{"formula": "Sr2SnTiO6", "sg": "I4/m, #87", "case": "-0.5% (100) biaxial strain", "xc": "DFT (PBEsol)", "static dielectric constant ε0": 30.0}
{"formula": "Si5Ge3", "sg": "P-43m, #215", "case": "-2.25% strain along the [110] axis, no transverse cell relaxation", "xc": "Tersoff (force field)", "minimum optical phonon frequency ω_min at the Γ point (imaginary modes negative) [cm-1]": 176.7}
{"formula": "HfSi2O6", "sg": "C222, #21", "case": "-0.8% (100) biaxial strain", "xc": "PET-OMat-S (machine-learned potential)", "average volume per atom [Å3/atom]": 17.1}
{"formula": "RuIrO4", "sg": "Cmmm", "case": "-1.6% biaxial strain in the (010) plane", "xc": "r2SCAN meta-GGA", "lattice parameter along the a axis [angstrom]": 6.245, "b [angstrom]": 6.413, "c lattice constant [angstrom]": 3.098, "density ρ [g/cm3]": 9.564, "mean nearest-neighbour (NN) spacing [angstrom]": 1.937, "maximum first-shell Ir–neighbour separation r_max [angstrom]": 1.972}
{"formula": "TiNiSi2", "sg": "P4/mmm, #123", "case": "+2.4% [001] uniaxial strain", "xc": "DFT (PBE)", "average volume per atom [Å3/atom]": 13.0}
{"formula": "Nb3WO8", "sg": "Cmmm", "xc": "CHGNet 0.3.0 (machine-learned potential)", "remark": "doubtful: it relaxed to a cell whose proportions differ from the given one's by over 8%", "average volume per atom [Å3/atom]": 12.5}
{"formula": "SiO2 (silica)", "sg": "P3_221, #154", "case": "external pressure of 9 GPa", "xc": "non-SCC DFTB (tight binding)", "enthalpy referenced to the rutile-type (P4₂/mnm) polymorph [meV/atom]": 39.94}
{"formula": "hcp gold", "case": "applied [1-100]–[0001] shear of +1.8%", "xc": "r2SCAN meta-GGA", "remark": "without LO-TO splitting", "highest optical phonon frequency at Γ [cm-1]": 134}
{"formula": "Mn2NiZnAl4", "sg": "Pmmm, #47", "case": "-1.5% (001) biaxial strain", "xc": "SevenNet-0 (machine-learned potential)", "energy difference ΔE with respect to the unstrained lattice [meV/atom]": 2.213, "mean in-plane stress σ∥ (positive = tensile) [GPa]": -1.900}
{"formula": "LaSnScTiO6", "sg": "F-43m, #216", "case": "in the LaSnAlTiO6 lattice", "xc": "DFT (PBE)", "remark": "doubtful", "hole conductivity effective mass (directional harmonic mean) [m₀]": 0.827}
{"formula": "Rb4CuVF8", "sg": "P4/mmm, #123", "xc": "PBE+U", "formation enthalpy [eV atom⁻¹]": -2.78}
{"formula": "AlVC2", "sg": "P3m1, #156", "case": "-1% (0001) biaxial strain", "xc": "PET-OMAD-S (machine-learned potential)", "average volume per atom [Å3/atom]": 10.3}
{"formula": "ScTaO4 (scandium tantalate)", "sg": "P2/c, #13", "case": "in the InTaO4 lattice", "xc": "DFT (PBE)", "computed band gap [eV]": 3.81}
{"formula": "TaMoTe4", "case": "sheet", "xc": "DFT (PBE)", "electronic DOS in a window of about ±0.2 eV centered on the Fermi energy [states/eV per atom]": 0.726}
{"formula": "CdTe (cadmium telluride)", "case": "+1.6% [001] uniaxial strain", "xc": "r2SCAN meta-GGA", "energy difference ΔE with respect to the unstrained lattice [meV/atom]": 0.685, "uniaxial stress σ (positive in tension) [GPa]": 0.395}
{"formula": "RuGa", "sg": "Pm-3m, #221", "case": "in the RuSi lattice", "xc": "DFT (PBEsol)", "elastic stiffness constant C44 [GPa]": 175.2, "free-carrier plasma energy averaged over all directions [eV]": 8.012, "direction-averaged ρλ [10⁻¹⁶ Ω m²]": 5.474, "polycrystalline Poisson's ratio ν (Hill average)": 0.316, "polycrystalline longitudinal sound velocity [km s⁻¹]": 6.704, "aggregate shear-wave velocity VS [km s⁻¹]": 3.474}